r²SCAN+rVV10 gives glassy Zr₀.₅₇Ti₀.₂₂Y₀.₂₁O₁.₈₉₅ (remark: a learned potential made the glass; this method failed its lab check; its conductivities tend to be low) a κ_AF at 300 K of 1.04 W/mK and a 300 K thermal diffusivity of 0.414 mm²/s.

r²SCAN+rVV10 predicts that amorphous Ge19Se47S22Te12 (remark: a learned potential made the glass; this method failed its lab check; its conductivities tend to be low) has a κ_AF at 300 K of 0.124 W/mK and a 300 K thermal diffusivity of 0.0983 mm²/s.

r²SCAN+rVV10 predicts that glassy Si₀.₉₁Y₀.₀₉OxNy (N/(N+O) = 0.17) (remark: a learned potential made the glass; this method failed its lab check; its conductivities tend to be low) has a κ_AF at 300 K of 0.905 W/mK and a 300 K thermal diffusivity of 0.507 mm²/s.

r²SCAN+rVV10 predicts that glassy Al₀.₆₆Ta₀.₂₁Hf₀.₁₃O₁.₇₇₅ (remark: a learned potential made the glass; this method failed its lab check; its conductivities tend to be low) has a κ_AF at 300 K of 0.973 W/mK and a 300 K thermal diffusivity of 0.392 mm²/s.

r²SCAN+rVV10 gives amorphous Hf81Al19 oxide (remark: a learned potential made the glass; this method failed its lab check; its conductivities tend to be low) a κ_AF at 300 K of 0.868 W/mK and a 300 K thermal diffusivity of 0.337 mm²/s.

r²SCAN+rVV10 predicts that glassy Te₀.₅₈₃₃Sb₀.₃₃₃₃Ge₀.₀₈₃₃ (remark: a learned potential made the glass; this method failed its lab check; its conductivities tend to be low) has a κ_AF at 300 K of 0.154 W/mK and a 300 K thermal diffusivity of 0.133 mm²/s.

r²SCAN+rVV10 predicts that amorphous As29Te56Se15 (remark: a learned potential made the glass; this method failed its lab check; its conductivities tend to be low) has a κ_AF at 300 K of 0.132 W/mK and a 300 K thermal diffusivity of 0.109 mm²/s.

r²SCAN+rVV10 predicts that glassy In₀.₇₆Zn₀.₂₄O₁.₃₈ (remark: a learned potential made the glass; this method failed its lab check; its conductivities tend to be low) has a κ_AF at 300 K of 0.800 W/mK and a 300 K thermal diffusivity of 0.316 mm²/s.

r²SCAN+rVV10 predicts that amorphous Al43Y38Hf19 oxide (remark: a learned potential made the glass; this method failed its lab check; its conductivities tend to be low) has a κ_AF at 300 K of 0.895 W/mK and a 300 K thermal diffusivity of 0.375 mm²/s.

r²SCAN+rVV10 predicts that glassy Hf₀.₅₅Ti₀.₄₅O₂ (remark: a learned potential made the glass; this method failed its lab check; its conductivities tend to be low) has a κ_AF at 300 K of 0.896 W/mK and a 300 K thermal diffusivity of 0.345 mm²/s.

r²SCAN+rVV10 predicts that glassy Al₀.₆₄Zn₀.₃₆O₁.₃₂ (remark: a learned potential made the glass; this method failed its lab check; its conductivities tend to be low) has a κ_AF at 300 K of 1.01 W/mK and a 300 K thermal diffusivity of 0.405 mm²/s.

r²SCAN+rVV10 gives glassy Si–N (60 at.% Si and 40 at.% N, density 2.467 g/cm³) (remark: a learned potential made the glass; this method failed its lab check; its conductivities tend to be low) a κ_AF at 300 K of 0.912 W/mK and a 300 K thermal diffusivity of 0.512 mm²/s.

r²SCAN+rVV10 predicts that glassy As₁₁Sb₁₀Se₇₉ (remark: a learned potential made the glass; this method failed its lab check; its conductivities tend to be low) has a κ_AF at 300 K of 0.135 W/mK and a 300 K thermal diffusivity of 0.104 mm²/s.

r²SCAN+rVV10 gives glassy Hf₀.₅₁Zr₀.₂₉Lu₀.₁₂Si₀.₀₈OxNy (N/(N+O) = 0.29) (remark: a learned potential made the glass; this method failed its lab check; its conductivities tend to be low) a κ_AF at 300 K of 0.782 W/mK and a 300 K thermal diffusivity of 0.325 mm²/s.

r²SCAN+rVV10 predicts that glassy La₀.₆Zr₀.₄O₁.₇ (remark: a learned potential made the glass; this method failed its lab check; its conductivities tend to be low) has a κ_AF at 300 K of 0.799 W/mK and a 300 K thermal diffusivity of 0.356 mm²/s.

r²SCAN+rVV10 predicts that glassy Si₀.₆₄Al₀.₂Ti₀.₁₆O₁.₉ (remark: a learned potential made the glass; this method failed its lab check; its conductivities tend to be low) has a κ_AF at 300 K of 0.937 W/mK and a 300 K thermal diffusivity of 0.503 mm²/s.

r²SCAN+rVV10 gives glassy Si₀.₅₄N₀.₄₆ (density 2.782 g/cm³) (remark: a learned potential made the glass; this method failed its lab check; its conductivities tend to be low) a κ_AF at 300 K of 1.15 W/mK and a 300 K thermal diffusivity of 0.585 mm²/s.

r²SCAN+rVV10 gives amorphous Si70B25Zr5 oxide (remark: a learned potential made the glass; this method failed its lab check; its conductivities tend to be low) a κ_AF at 300 K of 0.783 W/mK and a 300 K thermal diffusivity of 0.473 mm²/s.

r²SCAN+rVV10 predicts that glassy Ti₀.₆₃Nb₀.₃Ta₀.₀₇O₂.₁₈₅ (remark: a learned potential made the glass; this method failed its lab check; its conductivities tend to be low) has a κ_AF at 300 K of 1.04 W/mK and a 300 K thermal diffusivity of 0.412 mm²/s.

r²SCAN+rVV10 predicts that glassy Al₀.₅₃Mg₀.₄₇OxNy (N/(N+O) = 0.07) (remark: a learned potential made the glass; this method failed its lab check; its conductivities tend to be low) has a κ_AF at 300 K of 1.49 W/mK and a 300 K thermal diffusivity of 0.599 mm²/s.

r²SCAN+rVV10 gives glassy Ge₁₀Sb₁₁Se₆₇Te₁₂ (remark: a learned potential made the glass; this method failed its lab check; its conductivities tend to be low) a κ_AF at 300 K of 0.138 W/mK and a 300 K thermal diffusivity of 0.109 mm²/s.

r²SCAN+rVV10 gives an amorphous solid of 14.7% Na2O, 16.2% K2O, 18.4% BaO, 50.7% P2O5 by moles (remark: a learned potential made the glass; this method failed its lab check; its conductivities tend to be low) a κ_AF at 300 K of 0.408 W/mK and a 300 K thermal diffusivity of 0.216 mm²/s.

r²SCAN+rVV10 gives amorphous Al64Sr27Si9 oxide (remark: a learned potential made the glass; this method failed its lab check; its conductivities tend to be low) a κ_AF at 300 K of 0.872 W/mK and a 300 K thermal diffusivity of 0.416 mm²/s.

r²SCAN+rVV10 gives glassy Sn₀.₂₉In₀.₂₈Al₀.₂₅Ga₀.₁₈O₁.₆₄₅ (remark: a learned potential made the glass; this method failed its lab check; its conductivities tend to be low) a κ_AF at 300 K of 0.791 W/mK and a 300 K thermal diffusivity of 0.322 mm²/s.

r²SCAN+rVV10 gives glassy Al₀.₆₃Zr₀.₃₇O₁.₆₈₅ (remark: a learned potential made the glass; this method failed its lab check; its conductivities tend to be low) a κ_AF at 300 K of 1.16 W/mK and a 300 K thermal diffusivity of 0.462 mm²/s.

r²SCAN+rVV10 gives glassy Ge₂₉Sb₃₄Te₃₇ (remark: a learned potential made the glass; this method failed its lab check; its conductivities tend to be low) a κ_AF at 300 K of 0.158 W/mK and a 300 K thermal diffusivity of 0.124 mm²/s.

r²SCAN+rVV10 predicts that amorphous Ge37Si18Se45 (remark: a learned potential made the glass; this method failed its lab check; its conductivities tend to be low) has a κ_AF at 300 K of 0.199 W/mK and a 300 K thermal diffusivity of 0.139 mm²/s.

r²SCAN+rVV10 predicts that glassy Ta₀.₅La₀.₂₅Nb₀.₂₅O₂.₂₅ (remark: a learned potential made the glass; this method failed its lab check; its conductivities tend to be low) has a κ_AF at 300 K of 0.662 W/mK and a 300 K thermal diffusivity of 0.305 mm²/s.

r²SCAN+rVV10 predicts that glassy Hf₀.₇Ba₀.₃O₁.₇ (remark: a learned potential made the glass; this method failed its lab check; its conductivities tend to be low) has a κ_AF at 300 K of 0.616 W/mK and a 300 K thermal diffusivity of 0.285 mm²/s.

r²SCAN+rVV10 predicts that amorphous Sb48Ge5Se47 (remark: a learned potential made the glass; this method failed its lab check; its conductivities tend to be low) has a κ_AF at 300 K of 0.166 W/mK and a 300 K thermal diffusivity of 0.127 mm²/s.

r²SCAN+rVV10 predicts that glassy N₀.₃₁H₀.₂₆Si₀.₂₃C₀.₂ (density 2.621 g/cm³) (remark: a learned potential made the glass; this method failed its lab check; its conductivities tend to be low) has a κ_AF at 300 K of 1.18 W/mK and a 300 K thermal diffusivity of 0.558 mm²/s.

r²SCAN+rVV10 predicts that amorphous Si56Al30P14 oxide (remark: a learned potential made the glass; this method failed its lab check; its conductivities tend to be low) has a κ_AF at 300 K of 0.899 W/mK and a 300 K thermal diffusivity of 0.514 mm²/s.